Relaxed structures from a DFT study of Os (P63/mmc); in shear on (0001) along [1-100]

They can include metastable forms, forms that only their symmetry keeps from distorting, and reference structures, such as a clean host or a free molecule. Many lattices were held, and may come from another functional.

The crystal (Os), relaxed in r2SCAN with its shear strain held at 1.4% and its other strains free:
{"group": "C2/m", "cell": {"a": 4.742, "b": 2.738, "c": 4.318, "beta": 90.8}, "sites": [["Os", "4i", 0.1667, 0.5, 0.25]]}

The crystal (Os), relaxed in r2SCAN with its shear strain held at 3.5% and its other strains free:
{"group": "C2/m", "cell": {"a": 4.741, "b": 2.738, "c": 4.324, "beta": 92.0}, "sites": [["Os", "4i", 0.1671, 0.5, 0.25]]}

The crystal (Os), relaxed in r2SCAN with its shear strain held at 7% and its other strains free:
{"group": "C2/m", "cell": {"a": 4.738, "b": 2.737, "c": 4.346, "beta": 93.99}, "sites": [["Os", "4i", 0.1684, 0.5, 0.2498]]}

The crystal (Os), relaxed in r2SCAN with its shear strain held at 10.5% and its other strains free:
{"group": "C2/m", "cell": {"a": 4.735, "b": 2.735, "c": 4.382, "beta": 95.94}, "sites": [["Os", "4i", 0.1714, 0.5, 0.249]]}

The crystal (Os), relaxed in r2SCAN with its shear strain held at 14% and its other strains free:
{"group": "C2/m", "cell": {"a": 4.741, "b": 2.726, "c": 4.428, "beta": 97.84}, "sites": [["Os", "4i", 0.1777, 0.5, 0.2461]]}

The crystal (Os), relaxed in r2SCAN with its shear strain held at 12.25% and its other strains free:
{"group": "C2/m", "cell": {"a": 4.737, "b": 2.731, "c": 4.403, "beta": 96.9}, "sites": [["Os", "4i", 0.174, 0.5, 0.2479]]}

The crystal (Os), relaxed in PBEsol with its shear strain held at 1.4% and its other strains free:
{"group": "C2/m", "cell": {"a": 4.727, "b": 2.729, "c": 4.309, "beta": 90.8}, "sites": [["Os", "4i", 0.1667, 0.5, 0.25]]}

The crystal (Os), relaxed in PBEsol with its shear strain held at 3.5% and its other strains free:
{"group": "C2/m", "cell": {"a": 4.726, "b": 2.729, "c": 4.316, "beta": 92.0}, "sites": [["Os", "4i", 0.1671, 0.5, 0.75]]}

The crystal (Os), relaxed in PBEsol with its shear strain held at 7% and its other strains free:
{"group": "C2/m", "cell": {"a": 4.722, "b": 2.728, "c": 4.338, "beta": 93.99}, "sites": [["Os", "4i", 0.1685, 0.5, 0.2498]]}

The crystal (Os), relaxed in PBEsol with its shear strain held at 10.5% and its other strains free:
{"group": "C2/m", "cell": {"a": 4.719, "b": 2.726, "c": 4.374, "beta": 95.94}, "sites": [["Os", "4i", 0.1716, 0.5, 0.249]]}

The crystal (Os), relaxed in PBEsol with its shear strain held at 14% and its other strains free:
{"group": "C2/m", "cell": {"a": 4.725, "b": 2.717, "c": 4.421, "beta": 97.84}, "sites": [["Os", "4i", 0.1781, 0.5, 0.246]]}

The crystal (Os), relaxed in PBEsol with its shear strain held at 13.13% and its other strains free:
{"group": "C2/m", "cell": {"a": 4.723, "b": 2.72, "c": 4.407, "beta": 97.37}, "sites": [["Os", "4i", 0.1757, 0.5, 0.2471]]}

The crystal (Os), relaxed in PBEsol with its shear strain held at 12.25% and its other strains free:
{"group": "C2/m", "cell": {"a": 4.721, "b": 2.722, "c": 4.395, "beta": 96.9}, "sites": [["Os", "4i", 0.1742, 0.5, 0.2478]]}

The crystal (Os), relaxed in RPBE with its shear strain held at 1.4% and its other strains free:
{"group": "C2/m", "cell": {"a": 4.789, "b": 2.765, "c": 4.362, "beta": 90.8}, "sites": [["Os", "4i", 0.1667, 0.5, 0.75]]}

The crystal (Os), relaxed in RPBE with its shear strain held at 3.5% and its other strains free:
{"group": "C2/m", "cell": {"a": 4.787, "b": 2.765, "c": 4.368, "beta": 92.0}, "sites": [["Os", "4i", 0.1671, 0.5, 0.75]]}

The crystal (Os), relaxed in RPBE with its shear strain held at 7% and its other strains free:
{"group": "C2/m", "cell": {"a": 4.784, "b": 2.764, "c": 4.391, "beta": 93.99}, "sites": [["Os", "4i", 0.1685, 0.5, 0.7498]]}

The crystal (Os), relaxed in RPBE with its shear strain held at 10.5% and its other strains free:
{"group": "C2/m", "cell": {"a": 4.782, "b": 2.761, "c": 4.428, "beta": 95.94}, "sites": [["Os", "4i", 0.1716, 0.5, 0.749]]}

The crystal (Os), relaxed in RPBE with its shear strain held at 14% and its other strains free:
{"group": "C2/m", "cell": {"a": 4.789, "b": 2.751, "c": 4.475, "beta": 97.84}, "sites": [["Os", "4i", 0.1782, 0.5, 0.2458]]}

The crystal (Os), relaxed in RPBE with its shear strain held at 17.5% and its other strains free:
{"group": "C2/m", "cell": {"a": 4.785, "b": 2.736, "c": 4.551, "beta": 99.65}, "sites": [["Os", "4i", 0.191, 0.5, 0.2397]]}

The crystal (Os), relaxed in RPBE with its shear strain held at 8.75% and its other strains free:
{"group": "C2/m", "cell": {"a": 4.783, "b": 2.762, "c": 4.408, "beta": 94.97}, "sites": [["Os", "4i", 0.1699, 0.5, 0.7494]]}

The crystal (Os), relaxed in RPBE with its shear strain held at 12.16% and its other strains free:
{"group": "C2/m", "cell": {"a": 4.784, "b": 2.757, "c": 4.449, "beta": 96.85}, "sites": [["Os", "4i", 0.1743, 0.5, 0.2477]]}

The crystal (Os), relaxed in RPBE with its shear strain held at 13.08% and its other strains free:
{"group": "C2/m", "cell": {"a": 4.787, "b": 2.755, "c": 4.461, "beta": 97.35}, "sites": [["Os", "4i", 0.1758, 0.5, 0.2469]]}

The crystal (Os), relaxed in RPBE with its shear strain held at 13.54% and its other strains free:
{"group": "C2/m", "cell": {"a": 4.788, "b": 2.753, "c": 4.468, "beta": 97.59}, "sites": [["Os", "4i", 0.1768, 0.5, 0.2464]]}

The crystal (Os), relaxed in RPBE with its shear strain held at 12.64% and its other strains free:
{"group": "C2/m", "cell": {"a": 4.785, "b": 2.756, "c": 4.455, "beta": 97.11}, "sites": [["Os", "4i", 0.175, 0.5, 0.2473]]}
